We ran r2SCAN on La3NiSn2 [Pnma] and found that its heat of formation is -0.76 eV atom⁻¹. We ran r2SCAN on BaCaGa4 [Immm] and found that its heat of formation is -0.54 eV atom⁻¹. When orthorhombic Pd3Cu2As [#65] is calculated with r2SCAN, the heat of formation is -0.18 eV atom⁻¹. We ran r2SCAN on NaVP2S6 [Fdd2] and found that its heat of formation is -0.76 eV atom⁻¹. When monoclinic CuZnF4 [#15] is calculated with r2SCAN, the heat of formation is -2.18 eV atom⁻¹. When rhombohedral Cs3HgI3 [#148] is calculated with r2SCAN+rVV10, the heat of formation is -1.40 eV atom⁻¹. When C8H5ClO3 [P21/c] is calculated with r2SCAN+rVV10, the heat of formation is -0.32 eV atom⁻¹. We ran r2SCAN+rVV10 on monoclinic CrNbTe5 [#11] and found that its heat of formation is -0.42 eV atom⁻¹. When monoclinic Ca3ZnIn3 [#12] is calculated with r2SCAN, the heat of formation is -0.50 eV atom⁻¹. We ran r2SCAN on tetragonal La5Rh2Bi [#140] and found that its heat of formation is -0.76 eV atom⁻¹. We ran r2SCAN on tetragonal Y2PtGa [#123] and found that its heat of formation is -0.97 eV atom⁻¹. When cubic PdSnS [#198] is calculated with r2SCAN, the heat of formation is -0.54 eV atom⁻¹. When orthorhombic YbBr2 [#58] is calculated with r2SCAN+rVV10, the heat of formation is -2.17 eV atom⁻¹. When La5InSi2 [I4/mcm] is calculated with r2SCAN, the heat of formation is -0.64 eV atom⁻¹. When monoclinic Ag5Cu2F12 [#8] is calculated with r2SCAN+U, the heat of formation is -1.44 eV atom⁻¹. When monoclinic V2Ru [#12] is calculated with r2SCAN, the heat of formation is -0.33 eV atom⁻¹. When NaTlIn2Br8 [R32] is calculated with r2SCAN+rVV10, the heat of formation is -1.07 eV atom⁻¹. We ran r2SCAN on monoclinic V3FePt6 [#11] and found that its heat of formation is -0.53 eV atom⁻¹. We ran r2SCAN on orthorhombic Sc5Pt6Al [#71] and found that its heat of formation is -1.25 eV atom⁻¹. We ran r2SCAN on Ag4Zn3Al [P4/mmm] and found that its heat of formation is -0.02 eV atom⁻¹. When TaBe [Cmcm] is calculated with r2SCAN, the heat of formation is -0.21 eV atom⁻¹. When tetragonal Rb2CuNiCl6 [#139] is calculated with r2SCAN+U, the heat of formation is -1.43 eV atom⁻¹. We ran r2SCAN on LaPtAlGe2 [I4mm] and found that its heat of formation is -0.86 eV atom⁻¹. We ran r2SCAN on orthorhombic La5Ag2Ga2 [#64] and found that its heat of formation is -0.39 eV atom⁻¹.